Computed values

hexagonal MnTe2 (P6_3mc), using the TiTe2 cell parameters by r2SCAN+rVV10 -> nearest-neighbor distance averaged over all atoms 2.709 Å, mean distance between the manganese site and the 6 closest atoms 2.710 Å
tetragonal Cd2CaSrO4 (I4/mmm), using the SrCaCu2O4 cell parameters by r²SCAN -> nearest-neighbor distance averaged over all atoms 2.095 Å, mean distance between the cadmium site and the 4 closest atoms 1.942 Å